Simulation summary

the aqueous conversion of [Cu(NH2OH)3(H2O)3]²⁺ (octahedral, doublet, ligand bound by 1 O on N and 2 amine N, protonated at O on N ×2 and amine N) to [Cu(NH2OH)3(H2O)2]²⁺ (square pyramidal, doublet, ligand bound by 1 O on N and 2 amine N, protonated at O on N ×2 and amine N), balanced by liquid water; ligand, in any protonation state: hydroxylamine | r²SCAN-D4/SMD//B3LYP-D4 with no outer waters (remark: not checked against measurements) | standard Gibbs energy change at 25 °C 3.2 kJ/mol